DFT results

compound  space group  method  magnetic moment [μB/atom]
CaZn(SO4)2  P-4n2  HSE06  0.0
RhHg2  P4/mmm  r²SCAN+rVV10  0.0
Mg8Ni15PtO24  Cmm2  r²SCAN+U  0.0
BaSi2S5  I-42d  r²SCAN  0.0
AgNpO4  Pbcm  r²SCAN  0.0
Bi2Sn2Se5  P21/m  r²SCAN+rVV10  0.0
Pt2RhGe  Cmcm  r²SCAN  0.0
Si4O5(BO3)2  P1  r²SCAN+rVV10  0.0
LiHfSnP3  P-3m1  r²SCAN+rVV10  0.0
Pa4Tc7Ge6  Im-3m  PBEsol  0.0
Mg11Cd6SnSe6S12  P1  HSEsol  0.0
ordered Ba0.5Ca0.5O2  C2/m  r²SCAN  0.0
CaCdFeGaO5  P212121  r²SCAN  0.0
palmierite-type Ba3Nb2O8  R-3m  r²SCAN  0.0
InGa2AlO6  Pna21  r²SCAN  0.0
BaV4C4  Cmmm  r²SCAN  0.0